Simulation summary

formula	case	method	remark	lower limit of log10 of the uptake rate on Mo(110) over that on SiO2 (150 °C)	lower limit of log10 of the uptake rate on Mo(110) over that on SiO2 (250 °C)	lower limit of log10 of the uptake rate on Mo(110) over that on SiO2 (350 °C)	upper limit of log10 of the uptake rate on Mo(110) over that on SiO2 (150 °C)	upper limit of log10 of the uptake rate on Mo(110) over that on SiO2 (250 °C)	upper limit of log10 of the uptake rate on Mo(110) over that on SiO2 (350 °C)
bare Mo(110) versus amorphous SiO2 with 4.1 OH per nm²	initial uptake of tricarbonyl(cycloheptatriene)molybdenum after the inhibitor acetylacetone (enol) (100 Pa; a layer with a one-molecule gap in each cell wherever it stays), precursor at 10 Pa	transition-state theory on optB88-vdW//r²SCAN+rVV10 (no better than guessing on published processes)	r2SCAN+rVV10 missed its lab check on sticking probabilities; first steps on ideal surfaces, not a film's selectivity; one patch of a glass that a learned potential made; the limits are for a further step that takes 1 s or no time; the slab has a lower form; this approach missed its lab check on selectivity; uptake on Mo(110) is rough; uptake on SiO2 may be too low	-9.1	-8.5	-9.6	3.7	6.5	8.1